DFT results

## Cu2InTeS2 (Cc)
DFT (r2SCAN) results
computed band gap: 0.00 eV

## Fe2 O6 Rh1 (P42/mnm)
r2SCAN+U results
computed band gap: 0.00 eV